Computed values

- initially clean Ir(100) after adsorption of 0.9 N atoms per nm², 1.18 nm² surface cell: r2SCAN+rVV10 (remark: from a provisional projection) mean ICOHP per N–Ir bond, added N with 4 Ir neighbours -3.49 eV, ICOBI-derived mean bond order of N–Ir bonds formed by added N having 4 Ir in the first coordination shell 0.51